Computed values

At the LAK ΔSCF on r2SCAN geometries level, an O atom (of a hydroxyl; neighbours In at 2.19 Å (which has 5 O), In at 2.19 Å (6 O), In at 2.30 Å (5 O); H at 0.974 Å; 0.97 Å from the defect) at an O vacancy holding two H (charge +2; as one H on metal and a hydroxyl; the missing O was bonded to 2 In and 1 Zn; nearest metals In at 2.1 Å, Zn at 2.1 Å, In at 2.2 Å, Ga at 2.9 Å and Zn at 3.4 Å) in amorphous InGaZnO4 cooled from the melt at 3 K/ps (remark: a learned potential made the glass; without the cell's charged background, about 0.2 eV higher per unit of positive charge) shows an O 1s chemical shift in binding energy, referenced to the average of all O sites in the defect-free film of 1.88 eV.